DFT results

BaNiCoO₄ in R-3, no. 148 by r2SCAN+U -> mass density 5.07 g cm⁻³, energy above the convex hull of competing phases 115 meV per atom
Ta₃WO₆ in P-1, no. 2 by DFT-r2SCAN -> mass density 10.43 g cm⁻³, cohesive energy of the solid 7.26 eV atom⁻¹, N(EF) 0.072 per eV per atom
AuSiAs in R3m, no. 160 by r2SCAN+rVV10 -> modulus of elasticity in shear 34 GPa, E 89 GPa
CsZn₂(BO₃)Cl₂ in R32, no. 155 by r2SCAN+rVV10 -> mean atomic volume 22.7 A^3/atom
(H₃O)H₃PO₄(H₂PO₄) in P1, no. 1, non-spin-polarized by r2SCAN+rVV10 -> mass density 1.88 g cm⁻³, cohesive energy of the solid 4.24 eV atom⁻¹ [experiment: H3PO4(H2O)0.5 (alloy, P21/c): density = 1.98 g/cm³ (single crystal, X-ray density)]
Ba₄CuO₅ in P2₁/m, no. 11 by a learned potential, which relaxed it where DFT didn't -> volume V from ML-potential-only geometry optimization 19.99 A^3/atom, E_form (relaxed and evaluated with an ML potential) -2.344 eV atom⁻¹, energy above hull after MLIP-only relaxation 157 meV per atom
CsCrBr₂Cl in Pbcn, no. 60 by r2SCAN+rVV10 -> maximum on-site magnetic moment 3.41 μB, saturation magnetization 0.00 T, ferromagnetic stabilization energy relative to the lowest competing magnetic order -40 meV per magnetic atom
CsV₂HS₂ in P-3m1, no. 164 by r2SCAN+rVV10 -> mean atomic volume 18.5 A^3/atom
NeCoF₃ in P4/mbm, no. 127 by r2SCAN+U -> maximum on-site magnetic moment 3.09 μB, saturation magnetization 0.00 T, ferromagnetic stabilization energy relative to the lowest competing magnetic order -206 meV per magnetic atom
ordered CoI₁.₅Cl₀.₅ in P2₁, no. 4 by r2SCAN+rVV10 -> maximal altermagnetic spin-splitting energy 0.24 eV, mean altermagnetic spin-splitting energy ⟨ΔE⟩ 0.023 eV, altermagnetic (AM) stabilisation energy ΔE = min(E_non-AM) − min(EAM) 8.7 meV per magnetic atom
Sr2Mn3Sb2O2 in I4/mmm by DFT-r2SCAN -> formation enthalpy -1.50 eV atom⁻¹
LiBiTe₂ in R-3m, no. 166 by r2SCAN with spin-orbit coupling -> signed inversion gap at the r2SCAN level (positive if normal, negative if inverted) 0.39 eV
I₆BrCl in P1, no. 1 by r2SCAN+D4 -> mean atomic volume 40.1 A^3/atom
CsFeO2 in I-42d by PBE0 -> computed bandgap energy 5.61 eV
MnPtAs in P4/nmm, no. 129 by DFT-PBE -> formation enthalpy -0.11 eV atom⁻¹
MoPtAl₆ in P4/nmm, no. 129 by DFT-r2SCAN -> mass density 4.69 g cm⁻³, cohesive energy of the solid 4.33 eV atom⁻¹, N(EF) 0.31 per eV per atom